Calculated properties

Crystal	Symmetry	Functional	Result
La4Pt4Sb3As	Imm2	r²SCAN	mean distance from Sb to its 3 nearest neighbours 2.645 Å
In₄BiSb₃S₁₂	Pm, no. 6	r²SCAN	mean distance from Sb to its 3 nearest neighbours 2.551 Å; mean distance from Bi to its 3 nearest neighbours 2.640 Å
ordered Ba₀.₅Sr₀.₅AgSb₀.₅As₀.₅	C2/m, no. 12	HSE06	mean distance from Sb to its 3 nearest neighbours 2.782 Å; mean distance from As to its 3 nearest neighbours 2.668 Å
Sb₂AsP₉	P1, no. 1	rVV10	mean distance from Sb to its 3 nearest neighbours 2.631 Å